Calculations on Mg2AlNO2 (Cmc21) with DFT-HSE06 (remark: doubtful) yield a hole effective mass (harmonic mean over directions) of 4.551 m0.
With DFT-r2SCAN, we obtain for MgZn7S2O6 (P3m1) a hole effective mass (harmonic mean over directions) of 0.645 m0, a largest normal-mode wavenumber at the simulation cell's Brillouin-zone center of 533.5 cm^-1 and a mixing energy relative to MgZn7O8 and MgZn7S8 in the P3m1 structure of 46.30 meV/atom.
Calculations on Ag2Au2SnPbO4 (C2) with DFT-r2SCAN (remark: doubtful) yield a hole effective mass (harmonic mean over directions) of 0.499 m0.
Calculations on CaAl2O4 (P6322) with DFT-r2SCAN (remark: doubtful) yield a hole effective mass (harmonic mean over directions) of 2.081 m0.
With DFT-r2SCAN, we obtain for Sr2B2S5 (P1) a hole effective mass (harmonic mean over directions) of 1.048 m0.
With TASK, we obtain for ordered Mg0.4Cd0.4Hg0.2Te (R3m) a hole effective mass (harmonic mean over directions) of 0.280 m0.
With DFT-PBEsol, we obtain for In4GaAlP6 (P3m1) a hole effective mass (harmonic mean over directions) of 0.205 m0, a VRH shear modulus G of 35.47 GPa, a Hill Young's modulus EH of 91.31 GPa, a single-crystal elastic constant C11 of 121.0 GPa and a single-crystal elastic constant C12 of 50.08 GPa.
With optB88-vdW, we obtain for ordered Na0.5Li0.5AuPbTe2 (P2) a hole effective mass (harmonic mean over directions) of 0.481 m0.